Calculated properties

Within DFT-r2SCAN, K₄Nb₁₂O₁₉ in I4/mmm is found to have a formation energy of -2.46 eV per atom. K₂MgF₄ in I4/mmm was studied in r²SCAN+rVV10, where its formation energy equals -3.44 eV per atom. Within DFT-HSE06, ZnBeTe2 in P-4m2 is found to have a formation energy of -0.53 eV per atom. ScHfB₃ in Cmcm was studied in DFT-r2SCAN, where its formation energy equals -0.84 eV per atom. Within PBE0, Cs₃K₂Sr₂Ta₂O₈F₃ in P2₁/c is found to have a formation energy of -2.79 eV per atom. Within HSE06+D3, Cs₂Li₂Cu₂Te₃ in I4̄m2 is found to have a formation energy of -0.85 eV per atom. Within DFT-r2SCAN, Hf₄ZrC₄ in I4/m is found to have a formation energy of -0.98 eV per atom. K₅La₄HO₈ in P1̄ was studied in DFT-r2SCAN, where its formation energy equals -2.55 eV per atom. Within r²SCAN+rVV10, La₄C₃ in I4̄3d is found to have a formation energy of -0.11 eV per atom. La₁₂PtBi₆Se₅ in C2/m was studied in r²SCAN+rVV10, where its formation energy equals -1.67 eV per atom. Mg₂Sc₂Zr₂N₃ in P3̄m1 was studied in DFT-r2SCAN, where its formation energy equals -1.38 eV per atom. Within optB86b-vdW, W2As4Te3Se in R3m is found to have a formation energy of -0.08 eV per atom. Within DFT-PBEsol, Hf₄Ti₂Ta₆Re₃Au₄ in Cmmm is found to have a formation energy of -0.34 eV per atom. Within DFT-HSE06, Cu₄Mo₅O₁₇ in P1̄ is found to have a formation energy of -1.54 eV per atom. HfV(PO₄)₃ in R3̄ was studied in DFT-r2SCAN, where its formation energy equals -2.67 eV per atom. Hf₂Ru₅Ga₂ in Cmcm was studied in DFT-r2SCAN, where its formation energy equals -0.52 eV per atom.